Computed values

We ran r2SCAN+rVV10 shifted to the HSE06 gap on C12H12ClCuN4O4S4 (space group P-1) and found that its refractive index at 589 nm (at 34° from a) is 1.90, its refractive index at 589 nm (at 33° from b) is 1.92 and its refractive index at 589 nm (perpendicular to the ab plane) is 2.20.

When CaVBr4 (space group C2/m) is calculated with r2SCAN+U+rVV10 shifted to the HSE06 gap, the refractive index at 589 nm (perpendicular to the bc plane) is 1.85, the refractive index at 589 nm (along c) is 1.90 and the refractive index at 589 nm (along b) is 1.90.

We ran r2SCAN+rVV10 shifted to the HSE06 gap on PH4At (space group P4/nmm) and found that its refractive index at 589 nm (across c) is 2.25 and its refractive index at 589 nm (along c) is 2.30.

We ran r2SCAN shifted to the HSE06 gap on CeTh4O10 (space group R-3m) and found that its refractive index at 589 nm (across c) is 2.17 and its refractive index at 589 nm (along c) is 2.16.

When Hg3Te2I2 (space group C2/c) is calculated with r2SCAN+rVV10 shifted to the HSE06 gap, the refractive index at 589 nm (along b) is 3.10, the refractive index at 589 nm (at 17° from a) is 3.16 and the refractive index at 589 nm (at 27° from c) is 3.28.

We ran r2SCAN shifted to the HSE06 gap on TmAgSe2 (space group P2_12_12_1) and found that its refractive index at 589 nm (along a) is 2.91, its refractive index at 589 nm (along b) is 3.02 and its refractive index at 589 nm (along c) is 2.99.

When manganese orthotitanate (space group P4_322) is calculated with r2SCAN+U shifted to the HSE06 gap, the refractive index at 589 nm (across c) is 2.25 and the refractive index at 589 nm (along c) is 2.23.

We ran r2SCAN shifted to the HSE06 gap + SOC on Bi2CdS4 (space group C2/m) and found that its refractive index at 589 nm (at 10° from c) is 4.05, its refractive index at 589 nm (at 36° from a) is 4.19 and its refractive index at 589 nm (along b) is 4.56.

When Sr2W3O10 (space group C2/m) is calculated with r2SCAN+U shifted to the HSE06 gap, the refractive index at 589 nm (at 7° from a) is 2.20, the refractive index at 589 nm (nearly perpendicular to the ab plane) is 2.36 and the refractive index at 589 nm (at 7° from b) is 2.47.

We ran r2SCAN shifted to the HSE06 gap on RbBaGaF6 (space group P-31c) and found that its refractive index at 589 nm (across c) is 1.47 and its refractive index at 589 nm (along c) is 1.44.

We ran r2SCAN+rVV10 shifted to the HSE06 gap on AlSCl (space group Pca2_1) and found that its refractive index at 589 nm (along a) is 1.95, its refractive index at 589 nm (along b) is 1.92 and its refractive index at 589 nm (along c) is 1.98.

We ran r2SCAN+rVV10 shifted to the HSE06 gap on TlCrGeSe3 (space group P2_1/m) and found that its refractive index at 589 nm (at 34° from c) is 3.60, its refractive index at 589 nm (at 52° from a) is 3.78 and its refractive index at 589 nm (along b) is 4.64.